DFT results

Within LAK on r2SCAN geometries, an O atom (bonded to 3 In and 1 Ga; to 3 In without the defect; 2.74 Å from the defect) at interstitial H (charge -1; as H on metal; nearest metals Ga at 1.8 Å, In at 1.9 Å, Ga at 2.7 Å, Zn at 3.0 Å and In at 3.1 Å) in a-InGaZnO₄ (remark: such values missed their lab check; a learned potential made the glass; usually not the lowest form at this charge; the sign means little, as η is near 1) is found to have a quadrupole coupling C_Q of ¹⁷O of 3.27 MHz.